LuNb2B4 (Immm) / r2SCAN / density 8.59 g/cm³ / energy above competing phases 37 meV/atom / cohesive energy 6.78 eV/atom / states at Fermi level 0.22 per eV per atom
SnAsTe₃ (No. 160) / r2SCAN / density 6.18 g/cm³ / energy above competing phases 34 meV/atom / cohesive energy 2.66 eV/atom / states at Fermi level 0.48 per eV per atom
SbTe2 (P-3m1) / r²SCAN+rVV10 / density 6.60 g/cm³ / energy above competing phases 68 meV/atom / cohesive energy 2.62 eV/atom / states at Fermi level 0.68 per eV per atom
AlPtSc (No. 189) / r2SCAN / density 8.43 g/cm³ / energy above competing phases 37 meV/atom / cohesive energy 5.63 eV/atom / states at Fermi level 0.73 per eV per atom
Dy₂O₃ (No. 206) / PBE0 / density 8.33 g/cm³ / energy above competing phases -639 meV/atom; vs lab value: density = 8.16 g/cm³
GaFeBi₂O₆ (No. 1) / r²SCAN+U / density 7.95 g/cm³ / energy above competing phases 20 meV/atom
NaAsS₂ (No. 14) / r²SCAN+rVV10 / density 2.96 g/cm³ / energy above competing phases -43 meV/atom / cohesive energy 3.30 eV/atom; vs lab value: density = 2.86 g/cm³ (monoclinic, directly measured density)
K3Mo2Br9 (P63/m) / r²SCAN+U+rVV10 / density 3.90 g/cm³ / energy above competing phases -5 meV/atom
scheelite-type MoPbO₄ / r2SCAN / density 6.79 g/cm³ / energy above competing phases -87 meV/atom / cohesive energy 5.28 eV/atom; vs lab value: density = 6.75 g/cm³
MoScSi (No. 62) / r2SCAN / density 5.54 g/cm³ / energy above competing phases -34 meV/atom / cohesive energy 5.44 eV/atom / states at Fermi level 0.50 per eV per atom
NiCu₂SiO₅ (No. 12) / r²SCAN+U / density 4.81 g/cm³ / energy above competing phases 25 meV/atom
SnIn₂ZnP₄ (No. 82) / r²SCAN+rVV10 / density 4.67 g/cm³ / energy above competing phases 3 meV/atom / cohesive energy 3.38 eV/atom